Simulation summary

clean (0001) surface of ruthenium in comparison with amorphous HfO2 bearing 6.7 OH per square nanometer, initial uptake of MoO2Cl2 after the inhibitor (dimethylamino)trimethylsilane (100 Pa; a full layer wherever it stays), under 10 Pa of precursor by transition-state theory on r2SCAN+rVV10 (no better than guessing on published processes) (remark: this method missed its lab check on sticking probabilities; first steps on ideal surfaces, not a film's selectivity; one patch of a glass that a learned potential made; this approach missed its lab check on selectivity; uptake on Ru(0001) is rough) -> log10 of the uptake rate ratio of Ru(0001) to HfO2 at 250 °C 2.0